At the r2SCAN+rVV10 level, As8Ga7In (110) in F-43m shows a CBM depth below vacuum (semi-local functional) of 4.36 eV and a depth of the valence band maximum below the vacuum level in semilocal DFT of 5.10 eV.